First-principles data

Within PBEsol, TcSi (P213) is found to have an electronic density of states near the Fermi level (within about 0.2 eV) of 0.715 states/eV per atom, a G_VRH of 114.0 GPa, a modulus of elasticity (Hill average) of 296.4 GPa, an elastic stiffness c11 of 355.2 GPa, an elastic stiffness c12 of 194.1 GPa and an elastic stiffness c44 of 143.7 GPa.